Computed values

The (N_C–V_Si) defect complex in 4H-silicon carbide (4H polytype, charge -2, spin 1/2, on the hexagonal site of C and the quasi-cubic site of Si, about C1 symmetry, nucleus: Si with 4 C at 1.83 to 1.90 Å, 1.83 Å from the atom with the most spin, the lower in isotropic coupling's size of 2 such) was studied in r²SCAN on HSE06 geometries, where its N↑ − N↓ in the atom's Voronoi cell equals 0.006 electrons.

Au_i in m-hafnia (charge 0, spin 1/2, about C1 symmetry, nucleus: Hf with 7 O at 2.03 to 2.29 Å, 4.39 Å from the atom with the most spin) was studied in DD-PBE0 on HSE06 geometries (remark: this charge is never the stable one), where its N↑ − N↓ in the atom's Voronoi cell equals 0.012 electrons.

Within HSE, Ta_Si in diamond cubic silicon in Fd-3m, no. 227 (charge -1, spin 1, about Td symmetry, nucleus: Si with 4 Si at 2.34 to 2.36 Å, 3.89 Å from the atom with the most spin, mean of 12 alike) is found to have a N↑ − N↓ in the atom's Voronoi cell of 0.017 electrons, an atomic s spin population ρ_s (PAW sphere) of 0.006 electrons and a p contribution to the site's PAW-sphere spin magnetisation of 0.004 electrons.

Fe_i in beta-silicon nitride in P63/m, no. 176 (charge 0, spin 1, about S6 symmetry, nucleus: Si with 4 N at 1.73 to 1.74 Å, 5.76 Å from the atom with the most spin, mean of 6 alike) was studied in HSE, where its N↑ − N↓ in the atom's Voronoi cell equals -0.001 electrons.

The (Ge_Si–Ge_Si) defect complex in quartz (silicon dioxide) in P3221, no. 154 (charge -1, spin 1/2, about C1 symmetry, nucleus: Ge with 4 O at 1.79 to 1.92 Å, part of the defect and with the most spin) was studied in PBEsol on HSE06 geometries (remark: this charge is never the stable one), where its N↑ − N↓ in the atom's Voronoi cell equals 0.366 electrons.